[G0W0@r2SCAN + r2SCAN relaxation energies] InAl7N8 (Cm, monoclinic), Mo_i defect, alloy with ordered site occupancies (remark: a lower state may be missing; less sure for a partly filled d or f shell; the host's gap may be too narrow; not converged with the cell's size; not checked against measurements): transition level ε(0/+) measured from the VBM = 4.22 eV
[one-shot HSE06 on r2SCAN+rVV10 orbitals and geometries] free-standing (101) slab of polar orthorhombic (Pca21) HfO2 with 8 cation layers, polar direction c, N-for-O substitution on the positive side and F-for-O on the negative side, each at 1 per 36 Å² (remark: not checked against measurements): surface energy σ (mean of both faces, relative to the crystal and free HF and NH3 and H2O at 0 K) = 1.80 J/m^2, energy relative to the bulk monoclinic (P21/c) phase and free HF and NH3 and H2O at 0 K = 582.7 meV per cation, total energy of the corresponding bulk phase relative to the bulk m-phase (P21/c) = 71.9 meV per cation, energy change from the bare film (per pair of charges put on the faces, taking up HF and NH3 and giving off H2O, negative if favorable) = -0.601 eV, ionisation energy minus that of the adsorbate-free film (taken from the bulk valence band edge, mean of both sides) = 0.45 eV
[PW6B95-D3(BJ)//ωB97X-D3(BJ)] gas-phase reaction MoO2Br2 + SiH(OSiH3)3 → MoO2(Si(OSiH3)3)Br + HBr, second reactant: a molecular model of a hydride; surface modeled: silica (remark: not checked against measurements; a species has a lower, rearranged form): ΔH of reaction at 298 K = 119.4 kJ/mol
[B2GP-PLYP-D3(BJ)//ωB97X-D3(BJ)] gaseous Ta(NMe2)2, name: bis(dimethylamido)tantalum (remark: not checked against measurements; a ground state's spin is unsure): adiabatic ionization potential = 5.71 eV
[ωB97M-V/SMD//B3LYP-D4] aqueous cleavage of the Si-O bond of Si(OH)3-OSi(OH)3 (a cluster model of SiO2) by water (helped by NH4⁺), 1 M etchant, 3 more waters treated explicitly, associative channel (remark: this method missed its lab check): electronic energy of the reactant complex relative to the isolated reactants = -71.4 kJ/mol, electronic energy of the Si–O bond-forming first transition state with respect to the separated reactants = -23.1 kJ/mol, first-intermediate (adduct) electronic energy relative to the free reactants = -30.5 kJ/mol, ΔE(TS2, H transfer) relative to separated reactants = -0.5 kJ/mol, ΔE_elec of INT2 (adduct) vs. separated reactants = -1.3 kJ/mol, ΔEel of the H-transfer transition state TS3 vs. separated reactants = 7.4 kJ/mol
[LAK ΔSCF on r2SCAN geometries] amorphous In-Ga oxide (In:Ga = 1:5), O atom (neighbours Ga at 1.81 Å (which has 4 O), Ga at 1.92 Å (3 O), In at 2.12 Å (5 O); 2.17 Å from the defect) at an O vacancy (charge 0; the missing O was bonded to 4 Ga; nearest metals Ga at 1.3 Å, Ga at 1.6 Å, Ga at 2.3 Å, Ga at 2.3 Å and Ga at 3.4 Å) (remark: not checked against measurements; a learned potential made the glass): O 1s core-level binding energy shift relative to the O average in the defect-free film = -0.03 eV
[HSE] Si2N2O (Cmc21), vacancy of O next to interstitial H, in its lowest form at each charge (remark: not checked against measurements): V_rel (q = -1, EF = VBM) = -4.2 Å^3, charge-state -1 relaxation volume, Fermi level pinned to the conduction band edge = -13.5 Å^3, biaxial strain coefficient of the formation energy ((001) plane, tensile strain positive) in charge state -1, Fermi energy at the valence-band maximum = 141 meV/%, formation energy change per unit tensile strain under [100] uniaxial stress, q = -1, EF at the valence band maximum = 94 meV/%
[HSE] β-Ga2O3 (C2/m), N on O's site next to N on O's site, charge +1, spin 1/2, on the O site with 3 Ga at a mean 1.87 Å and the O site with 3 Ga at a mean 1.87 Å, about C2h symmetry, nucleus: O with 3 Ga at 1.84 to 1.95 Å, 3.18 Å from the atom with the most spin, mean of 4 alike (remark: this charge is never the stable one): ¹⁷O A-tensor eigenvalue of smallest magnitude = 1.03 MHz, principal component of A(¹⁷O) with the second-largest magnitude = 1.19 MHz, largest-magnitude principal value of the ¹⁷O hyperfine tensor = -6.89 MHz, core spin-polarisation contribution to A_iso(¹⁷O) = 2.08 MHz
[CCSD(T)//ωB97X-D3(BJ)] gas-phase electron-impact dissociative ionization In(NCO)2 + e⁻ → NCO⁺ + In(NCO) + 2e⁻ (remark: not checked against measurements): thermochemical reaction threshold ΔE(0 K) = 13.36 eV
[r²SCAN] copper dialuminide (I4/mcm, tetragonal), one I atom captured by the Al monovacancy (remark: not checked against measurements; the small cell strains the interstitial, raising its energy): log₁₀(N_vac/N_host) for a trapped I fraction of 0.5 at T = 100 °C = -42.8, log₁₀(N_vac/N_host) for a trapped I fraction of 0.5 at T = 400 °C = -23.6, log₁₀(N_vac/N_host) for a trapped I fraction of 0.5 at T = 800 °C = -14.7
[r²SCAN] amorphous Ta40W35Si25, NM calculation, pair cutoffs ri + rj + 0.45 Å from covalent radii (remark: a learned potential made the glass): mean number of like neighbours per Si atom = 0.35, mean number of Ta nearest neighbours per Si atom = 5.43, mean number of W nearest neighbours per Si atom = 3.55, mean number of Si nearest neighbours per Ta atom = 3.39, mean number of like neighbours per Ta atom = 5.65, mean number of W nearest neighbours per Ta atom = 5.48
[HSE06 + Boltzmann transport with a constant mean free path] Y3Cu4Sn4 (Immm, orthorhombic), r²SCAN geometry, a < b < c setting (remark: not checked against measurements): Δρ⊥/ρ0 (orbital, averaged over three axes, Bλ = 100 T·nm) = 1.6 %, Δρ⊥/ρ0 (orbital, averaged over three axes, Bλ = 1000 T·nm) = 40 %, orbital contribution to the longitudinal magnetoresistance at Bλ = 100 T nm, averaged over x, y and z = 0.48 %, orbital contribution to the longitudinal magnetoresistance at Bλ = 1000 T nm, averaged over x, y and z = 9.4 %
[transition-state theory on ωB97M-V//PBE0-D3(BJ)] gas-phase reaction Si(NHiPr)(NMe2)3 → Si(NH2)(NMe2)3 + propene (remark: not checked against measurements): log10 of the first-order rate coefficient at the high-pressure limit, in s⁻¹, at 200 °C = -19.2, log10 of the first-order rate coefficient at the high-pressure limit, in s⁻¹, at 300 °C = -13.5, log10 of the first-order rate coefficient at the high-pressure limit, in s⁻¹, at 400 °C = -9.5
[detailed balance with unit sticking on optB88-vdW//rev-vdW-DF2] Al(acac)(CH3)2 adsorbate on the (10-15) facet of ruthenium, acac: acetylacetonate (remark: the same calculation in rev-vdW-DF2 missed its lab check on binding energies; some starts fell apart, so it may be short-lived): log10 of the rate constant for desorption in s⁻¹ at 200 °C = -8.6, log10 of the rate constant for desorption in s⁻¹ at 300 °C = -3.6, log10 of the rate constant for desorption in s⁻¹ at 400 °C = 0.0
[RPBE//r2SCAN+rVV10] bare Si0.75Ge0.25(001)-2×1 surface, reaction AsH3(g) → AsH2* + H* (dissociative adsorption) at the two atoms of one dimer (bare Si and bare Si), 2.41 nm² surface cell (remark: not checked against measurements; one random arrangement of the alloy): adsorption energy before reaction (negative if bound) = -0.42 eV, energy of reaction, from isolated reactants to product = -1.82 eV
[harmonic transition-state theory on optB88-vdW//rev-vdW-DF2] the reaction TiCpCl3* + AlI3* → TiCpCl2* + AlClI3* on Al-terminated γ-TiAl(110) (remark: the same calculation in rev-vdW-DF2 missed its lab check on barriers; a bond is so stretched that an adsorbate may be little more than its pieces; the surface itself rearranges; the program warned about an electronic state; close to its periodic image, so may depend on the cell's size; only an estimate, as no saddle converged; a reactant or product has no intact minimum; further bonds break past the saddle): log10 of the site-normalized backward rate constant in s⁻¹ at unit coverages, 300 °C = 8.0